Simulation summary

crystal; system; method; remark; quadrupole coupling C_Q of ¹⁷O [MHz]
low-density a-InGaZnO4 (ρ = 5.24 g/cm³); O atom (bonded to 2 In and 1 Zn at 1.95 to 2.07 Å), pristine structure from quench run 6; HSE06 on r²SCAN geometries; "such values missed their lab check; a learned potential made the glass"; 4.52